Calculated properties

Within MACE-MPA-0 (machine-learned potential), Al4La2NOSi4 (space group P4/mmm) (remark: doubtful: it relaxed to a cell whose proportions differ from the given one's by over 8%) is found to have a bulk modulus K of 121 GPa.
Within DFT-r2SCAN, CCo2MgRu (space group P4/mmm) ((001) biaxial strain, ε_∥ = +3%, ε_⊥ = 0) (remark: doubtful: the run may have ended in a false, metastable or unconverged electronic or spin state) is found to have a total magnetic moment per atom of 0.6 μB per atom.